Calculated properties

At the HSE06 level, orthorhombic tantalum tungsten silicide (Ta2W3Si10) (Cccm, no. 66) shows a theoretical Eg of 0.00 eV.
At the r2SCAN+U level, triclinic bismuth vanadium oxide (Bi5V3O15) (P1, no. 1) shows a theoretical Eg of 2.70 eV.